Calculated properties

Compound; System; Method; Remark; avg. bond length (stretching bonds) [Å]
amorphous SiO2 with 4.1 OH/nm²; "band of the Si-O stretch of OH bonded to Si (the higher in wavenumber of 2 such; 2 modes per cell) at the reacting site after the step O-H* + SiMe3(NMe2) → O-SiMe2(NMe2)* + CH4, computational cell 1.5 nm² in area"; GGA-PBEsol; "one small patch, and a learned potential made the glass; the product may have lower forms"; 1.611